First-principles data

When an N dangling bond (backed by two Ga and one Al) with Se in place of the N near the interface of Si3N4 on the polar faces of Al0.25Ga0.75N (1.1 Å into the Al0.25Ga0.75N from interface 2, the N face, (000-1), of Al0.25Ga0.75N against Si3N4) is calculated with HISS (remark: one site in one model; shallow levels aren't counted), the equilibrium defect charge state across the full band gap of Al0.25Ga0.75N is 0.00 e.